DFT results

According to DFT-PBEsol, Fe5Co4Pd (space group P4/m) (-1.6% uniaxial strain along [110]) (remark: doubtful) has a strain-induced change in total energy of -1.431 meV/atom.
According to DFT-PBEsol, Ge3SiO8 (space group Cmmm) (ε_biax = +2% in the (001) plane) has a strain-induced change in total energy of 7.888 meV/atom and a direction-averaged in-plane stress σip (positive for tension) of 7.022 GPa.
According to DFT-PBEsol, SnPbO3 (space group Amm2) (ε_biax = +1.5% in the (010) plane) has a strain-induced change in total energy of 4.162 meV/atom and a direction-averaged in-plane stress σip (positive for tension) of 3.429 GPa.
According to PET-OMAD-S (machine-learned potential), Zn2SSe (space group Pmn2_1) (ε_biax = +0.8% in the (010) plane) has a strain-induced change in total energy of 1.021 meV/atom and a direction-averaged in-plane stress σip (positive for tension) of 0.978 GPa.
According to DFT-PBE, HT-clinoenstatite MgSiO3 (ε_biax = -1.5% in the (001) plane) has a strain-induced change in total energy of 3.122 meV/atom and a direction-averaged in-plane stress σip (positive for tension) of -2.801 GPa.
At the DFT-PBE level, In3Ga2As5 (space group I-4m2) (-1.5% biaxial strain in the (100) plane) shows a strain-induced change in total energy of 4.338 meV/atom and a direction-averaged in-plane stress σip (positive for tension) of -1.688 GPa.
According to PET-OMAD-S (machine-learned potential), ZnMg2O3 (space group P-3m1) (ε_biax = +2% in the (0001) plane) has a strain-induced change in total energy of 6.062 meV/atom and a direction-averaged in-plane stress σip (positive for tension) of 4.155 GPa.
According to DFT-PBE, Hf3ZrSi4S4 (space group I4mm) (-0.8% biaxial strain in the (100) plane) (remark: doubtful) has a strain-induced change in total energy of 1.983 meV/atom.
At the SevenNet-0 (machine-learned potential) level, Ga2In3P4As (space group R3m) (+1.5% [0001] uniaxial strain) shows a strain-induced change in total energy of 1.329 meV/atom and a σ (uniaxial, tension positive) of 1.163 GPa.
According to DFT-PBE, SnNaP (space group P6_3mc) (ε_biax = +3% in the (10-10) plane) has a strain-induced change in total energy of 8.770 meV/atom and a direction-averaged in-plane stress σip (positive for tension) of 1.682 GPa.
According to DFT-PBEsol, NbTaO5 (space group P2_1/m) (-2.4% [010] uniaxial strain) has a strain-induced change in total energy of 6.293 meV/atom and a σ (uniaxial, tension positive) of -5.824 GPa.
According to PET-OMAD-S+D3(BJ) (machine-learned potential), AlGa3N4 (space group P3m1) (-0.75% [0001] uniaxial strain) has a strain-induced change in total energy of 0.654 meV/atom and a σ (uniaxial, tension positive) of -2.566 GPa.